First-principles data

Mg$_4$CoSn [Immm] by r2SCAN → site moments (Co) 1.40 μB, site moments (Sn) -0.05 μB
C6H10CuLi2O11 [P-1] by r2SCAN+rVV10 → site moments (Cu) 0.70 μB
WPt6In [P4/mmm] by r2SCAN → site moments (W) 0.45 μB
CuFeF$_6$ [R$\bar{3}$] by r2SCAN+U → site moments (Cu) -1.20 μB, site moments (Fe) 4.02 μB
CsEuCr$_2$O$_8$ [P$\bar{3}$m1] by r2SCAN → site moments (Eu) 5.93 μB
Cs$_3$KCr$_2$Br$_9$ [P$\bar{3}$m1] by r2SCAN+U+rVV10 → site moments (Cr) 3.26 μB
Fe$_7$Co$_4$Ga [P$\bar{1}$] by r2SCAN → site moments (Ga) -0.09 μB
Eu(NH$_3$)(BH$_4$)$_2$ [Pnma] by r2SCAN → site moments (Eu) 6.74 μB
Na$_3$Mn$_2$Cl$_8$ [C2/m] by r2SCAN+U+rVV10 → site moments (Mn) 4.15 μB
Pu$_2$NSCl$_2$ [Pmc2$_1$] by r2SCAN+rVV10 → site moments (N) -0.28 μB, site moments (S) -0.11 μB
Ac2Mn2As2O3 [I4/mmm] by r2SCAN → site moments (Mn) 3.64 μB, site moments (As) -0.15 μB
Tl$_2$MnBr$_5$ [Cm] by r2SCAN+U+rVV10 → site moments (Mn) 3.98 μB
UNCl [C2/m] by r2SCAN+rVV10 → site moments (U) 1.58 μB, site moments (N) -0.12 μB
RbHgFe$_2$Cl$_8$ [C2/m] by r2SCAN+U+rVV10 → site moments (Hg) -0.29 μB, site moments (Fe) 3.84 μB
Cs$_2$CoBr$_2$F$_2$ [C2/m] by r2SCAN+U+rVV10 → site moments (Co) 2.51 μB, site moments (Br) 0.05 μB, site moments (F) 0.04 μB
Ca$_3$Mn$_2$CmO$_8$ [P4mm] by r2SCAN+U → site moments (Cm) -6.24 μB
La$_3$Fe$_2$Al$_3$ [C2/m] by r2SCAN → site moments (Fe) 2.30 μB
discandium carbide [P6$_3$/mmc] by r2SCAN → site moments (Sc) 0.04 μB
ScFeRu [Imma] by r2SCAN → site moments (Sc) -0.44 μB, site moments (Fe) 2.74 μB, site moments (Ru) 0.64 μB
Sc$_2$Ga [P6$_3$/mmc] by r2SCAN → site moments (Ga) -0.06 μB
Ce$_2$GdPt$_3$Pb$_3$ [Amm2] by r2SCAN → site moments (Ce) 1.00 μB, site moments (Gd) 7.09 μB
TiPdPtGa [I$\bar{4}$m2] by r2SCAN → site moments (Ti) 0.43 μB, site moments (Pd) 0.21 μB, site moments (Pt) 0.14 μB, site moments (Ga) 0.05 μB
TiTa$_4$ [R$\bar{3}$m] by r2SCAN → site moments (Ti) 0.33 μB
Cs$_2$CeNp$_2$Se$_6$ [C2/m] by r2SCAN+rVV10 → site moments (Ce) 0.65 μB, site moments (Np) 3.56 μB